Calculated properties

compound & functional & formation energy per atom [eV atom⁻¹] \\
\hline
O3-sodium cobalt oxide & RPA@r²SCAN & -1.53 \\